First-principles data

## CuNiO2 (space group Pmmm), 1 + 1 superlattice
DFT (r2SCAN) results
average distance from Ni to its 4 nearest neighbors: 1.852 angstrom

## Nb2NiPtGe2 (space group P21/c), 2 + 2 superlattice
DFT (r2SCAN) results
average distance from Ni to its 4 nearest neighbors: 2.382 angstrom
average distance from Pt to its 4 nearest neighbors: 2.486 angstrom